compound  space group  case  method  remark  result
coherent Si0.5Ge0.5/Si(001) heterostructure with Si0.5Ge0.5 strained to the substrate  -  Ge atom (bonded to 1 Si at 2.41 Å and 2 Ge at 2.45 to 2.52 Å; 2.1 Å from the defect's centre; 6.2 Å into the Si0.5Ge0.5 from the interface) at a Si vacancy (charge -1; spin moment 1 μB; 4.9 Å into the Si0.5Ge0.5 from the interface) in a stack  PBEsol ΔSCF on HSE06 geometries  atoms' shifts narrowly missed their lab check; one small model of the interface; the mean of any spin-split line  ΔEB(Ge 2p) with respect to the mean EB inside the Si0.5Ge0.5 without the defect -0.67 eV
diamond-cubic Ge  #227  substitutional platinum, at the measured lattice, charge 0, atom: Ge with 1 Pt at 2.39 Å and 3 Ge at 2.44 to 2.49 Å, 2.4 Å from the defect  r2SCAN ΔSCF  such values missed their lab check; the ground state's spin is unsure; one k-point can split like atoms by about 0.3 eV; less sure, as charge may have moved towards the hole  Ge 2p core-level shift relative to the perfect crystal -0.17 eV; screening contribution to the Ge 2p binding-energy shift with respect to the pristine crystal -0.13 eV